amorphous InGaZnO4, O atom (bonded to 1 In, 1 Ga and 2 Zn; 3.62 Å from the defect) at an O vacancy (charge +2; the missing O was bonded to 2 Ga and 1 Zn; nearest metals Ga at 1.6 Å, Zn at 1.9 Å, Zn at 2.5 Å, Ga at 2.8 Å and Zn at 3.1 Å) / r²SCAN (remark: such values missed their lab check; a learned potential made the glass; includes a lasting rearrangement of the glass) / ¹⁷O C_Q -2.08 MHz / EFG tensor asymmetry 0.20